Calculated properties

* NaCl-type SnSe, Hf atom occupying a Sn lattice site, Hf doping level: 12.5%: r²SCAN average of the 6 shortest interatomic distances from the doping site 2.712 Å, per-atom volume change ΔV/V_0 3.764 %
* Pb₃S₂Se in P4/mmm, Sn atom occupying a Pb lattice site (next to 5 S and 1 Se), 1-in-12 replacement: r²SCAN average of the 6 shortest interatomic distances from the doping site 3.031 Å